DD-PBE0 on HSE06 geometries predicts that a Ba_{Hf}-Ti_{Hf} pair in monoclinic HfO₂ (P2₁/c) (charge -3, spin 1/2, about C1 symmetry, nucleus: Hf with 7 O at 2.01 to 2.26 Å, 3.84 Å from the atom with the most spin) (remark: hardly checked against measurements for such a metal; the isotropic part lacks core polarization) has an isotropic ¹⁷⁷Hf hyperfine coupling a of 10.3 MHz and an axial ¹⁷⁷Hf hyperfine coupling b (A∥ = a + 2b) of 0.42 MHz.